First-principles data

CaO2 (C2/c), Cl on O's site, in equilibrium with the phases into which the crystal would decompose; r2SCAN with HSE06 band edges; defect formation energy at the valence band maximum (q = +1) 1.51 eV; defect formation energy at the valence band maximum (q = 0) 2.92 eV; defect formation energy at the valence band maximum (q = -1) 4.80 eV
RbCu2VS4 (Ama2, No. 40), vanadium-on-Cu antisite, 4b (0.25 0.4 0.25), allowed μ_i giving the lowest defect E_form; r2SCAN with HSE06 band edges (remark: further charges may be stable); defect formation energy at the valence band maximum (q = +2) 0.04 eV; defect formation energy at the valence band maximum (q = +1) 0.04 eV; defect formation energy at the valence band maximum (q = 0) 0.93 eV; defect formation energy at the valence band maximum (q = -1) 2.71 eV; defect formation energy at the valence band maximum (q = -2) 5.74 eV
WMoSe2S2 (P-6m2, No. 187), vacant Se site, at the chemical potential limit most favorable to the defect; r2SCAN+rVV10 with HSE06 band edges; defect formation energy at the valence band maximum (q = 0) 1.69 eV; defect formation energy at the valence band maximum (q = -1) 2.93 eV; defect formation energy at the valence band maximum (q = -2) 4.81 eV
orthorhombic SrSnO3 (Pnma), Sr on Sn's site, in the growth that favours it most; r2SCAN with HSE06 band edges (remark: further charges may be stable); defect formation energy at the valence band maximum (q = 0) 5.38 eV; defect formation energy at the valence band maximum (q = -1) 5.55 eV; defect formation energy at the valence band maximum (q = -2) 7.10 eV
BaCu3InS4 (Ama2, No. 40), vacant S site, 4b (0.25 0.41 0.73), allowed μ_i giving the lowest defect E_form; r2SCAN with HSE06 band edges (remark: further charges may be stable); defect formation energy at the valence band maximum (q = +2) 2.27 eV; defect formation energy at the valence band maximum (q = +1) 1.76 eV; defect formation energy at the valence band maximum (q = 0) 1.56 eV
LiCaYBr6 (P-31c, No. 163), Mg substitutional on Y, at the chemical potential limit most favorable to the defect; r2SCAN+rVV10 with HSE06 band edges (remark: further charges may be stable); defect formation energy at the valence band maximum (q = 0) 1.52 eV; defect formation energy at the valence band maximum (q = -1) 3.00 eV
TlHCO2 (Pnna), Tl vacancy, in equilibrium with the phases into which the crystal would decompose; r2SCAN with HSE06 band edges; defect formation energy at the valence band maximum (q = +1) -0.63 eV; defect formation energy at the valence band maximum (q = -1) 2.90 eV
Ga3Al2P3S3 (Pmm2, No. 25), vacant S site, 1b (0 0.5 0.22), allowed μ_i giving the lowest defect E_form; r2SCAN with HSE06 band edges (remark: further charges may be stable); defect formation energy at the valence band maximum (q = +2) 0.18 eV; defect formation energy at the valence band maximum (q = +1) 0.83 eV; defect formation energy at the valence band maximum (q = 0) 1.19 eV; defect formation energy at the valence band maximum (q = -2) 6.70 eV
SrGa2O4 (P21/c, No. 14), vacant Ga site, Wyckoff site 4e at 0.3, 0.59, 0.89, growth conditions giving the lowest defect formation energy; r2SCAN with HSE06 band edges; defect formation energy at the valence band maximum (q = +3) 0.32 eV; defect formation energy at the valence band maximum (q = +2) 1.76 eV; defect formation energy at the valence band maximum (q = +1) 3.30 eV; defect formation energy at the valence band maximum (q = 0) 5.23 eV; defect formation energy at the valence band maximum (q = -1) 7.20 eV; defect formation energy at the valence band maximum (q = -2) 10.04 eV
CaGa2O4 (Pna21, No. 33), Ga-on-Ca antisite, 4a site at x = 0.18, y = 0.49, z = 0.05, growth conditions giving the lowest defect formation energy; r2SCAN with HSE06 band edges; defect formation energy at the valence band maximum (q = +1) -2.22 eV; defect formation energy at the valence band maximum (q = -1) 6.43 eV
3R-MoSe2, Re substitutional on Mo, at the chemical potential limit most favorable to the defect; r2SCAN+rVV10 with HSE06 band edges; defect formation energy at the valence band maximum (q = +1) -0.09 eV; defect formation energy at the valence band maximum (q = 0) 1.15 eV
ZnAs2 (P43212, No. 96), C substitutional on As, 8b (0.0 0.98 0.87), allowed μ_i giving the lowest defect E_form; r2SCAN with HSE06 band edges; defect formation energy at the valence band maximum (q = 0) 3.31 eV; defect formation energy at the valence band maximum (q = -1) 3.36 eV
InGa2N3 (Cmc21), N on Ga's site, in equilibrium with the phases into which the crystal would decompose; r2SCAN with HSE06 band edges; defect formation energy at the valence band maximum (q = +2) 4.22 eV; defect formation energy at the valence band maximum (q = +1) 5.44 eV; defect formation energy at the valence band maximum (q = 0) 7.38 eV
Y4Zr3O12 (P-1), interstitial Zr, in the growth that favours it most; r2SCAN with HSE06 band edges; defect formation energy at the valence band maximum (q = +4) -12.21 eV; defect formation energy at the valence band maximum (q = +3) -8.60 eV; defect formation energy at the valence band maximum (q = +2) -4.89 eV; defect formation energy at the valence band maximum (q = +1) -0.51 eV; defect formation energy at the valence band maximum (q = 0) 4.42 eV; defect formation energy at the valence band maximum (q = -1) 9.61 eV
ZnInGaO4 (R3m, No. 160), Na substitutional on In, at the chemical potential limit most favorable to the defect; r2SCAN with HSE06 band edges (remark: further charges may be stable); defect formation energy at the valence band maximum (q = 0) 4.60 eV; defect formation energy at the valence band maximum (q = -1) 4.91 eV; defect formation energy at the valence band maximum (q = -2) 6.01 eV
Ca2AgBiS4 (Fmm2, No. 42), Li substitutional on Ca, at the chemical potential limit most favorable to the defect; r2SCAN with HSE06 band edges (remark: further charges may be stable); defect formation energy at the valence band maximum (q = 0) 0.31 eV; defect formation energy at the valence band maximum (q = -1) 0.51 eV
GaVO4 (C2/m, No. 12), Co substitutional on Ga, at the chemical potential limit most favorable to the defect; r2SCAN with HSE06 band edges (remark: further charges may be stable); defect formation energy at the valence band maximum (q = +3) -2.44 eV; defect formation energy at the valence band maximum (q = +2) -1.77 eV; defect formation energy at the valence band maximum (q = +1) -1.00 eV; defect formation energy at the valence band maximum (q = 0) 0.29 eV; defect formation energy at the valence band maximum (q = -1) 2.76 eV
β-InSe (P63/mmc), F on Se's site, in the growth that favours it most; r2SCAN+rVV10 with HSE06 band edges (remark: further charges may be stable); defect formation energy at the valence band maximum (q = +1) 0.47 eV; defect formation energy at the valence band maximum (q = 0) 1.36 eV; defect formation energy at the valence band maximum (q = -1) 2.16 eV
AgCuAl2Te4 (I-42m, No. 121), Mg substitutional on Al, at the chemical potential limit most favorable to the defect; r2SCAN+rVV10 with HSE06 band edges (remark: further charges may be stable); defect formation energy at the valence band maximum (q = -1) 0.62 eV
InGa2As3 (Cc, No. 9), vacant Ga site, 4a site at x = 0.5, y = 0.25, z = -0.0, growth conditions giving the lowest defect formation energy; r2SCAN+rVV10 with HSE06 band edges; defect formation energy at the valence band maximum (q = +1) 1.74 eV; defect formation energy at the valence band maximum (q = 0) 2.48 eV; defect formation energy at the valence band maximum (q = -1) 3.26 eV; defect formation energy at the valence band maximum (q = -3) 4.14 eV
CuInGeSe4 (I-4), In on Ge's site, in the growth that favours it most; r2SCAN+rVV10 with HSE06 band edges; defect formation energy at the valence band maximum (q = 0) 0.98 eV; defect formation energy at the valence band maximum (q = -1) 1.06 eV
DyPdBi (F-43m, No. 216), Te substitutional on Bi, at the chemical potential limit most favorable to the defect; r2SCAN with HSE06 band edges; defect formation energy at the valence band maximum (q = +1) 0.53 eV; defect formation energy at the valence band maximum (q = 0) 0.76 eV
3C-SiC, W substitutional on C, at the chemical potential limit most favorable to the defect; r2SCAN with HSE06 band edges (remark: further charges may be stable); defect formation energy at the valence band maximum (q = +3) 5.91 eV; defect formation energy at the valence band maximum (q = +2) 5.88 eV; defect formation energy at the valence band maximum (q = +1) 7.11 eV
SrY2S4 (Cmcm), interstitial H, in the growth that favours it most; r2SCAN+rVV10 with HSE06 band edges (remark: further charges may be stable); defect formation energy at the valence band maximum (q = +1) -0.58 eV; defect formation energy at the valence band maximum (q = -1) 3.77 eV